DFT results

| compound | space group | system | functional | net moment [μB/atom] |
|---|---|---|---|---|
| AuNi3Fe2 | No. 123 | using the Fe2Ni3Cu cell parameters | PBEsol+SOC | 1.10 |
| Al3Co4Mo | No. 123 | - | DFT (PBEsol) | 0.38 |